DFT results

Q: What does PBEsol give for a (010)-oriented surface of Al$_{3}$AsSb$_{2}$ (Imm2) (thickness t = 6.3 Å)?
A: The ionization energy is 5.10 eV.

Q: What does AM05 give for the (110) surface of monoclinic NaOH (P21/m) (9.4 Å film)?
A: The ionization energy is 4.13 eV.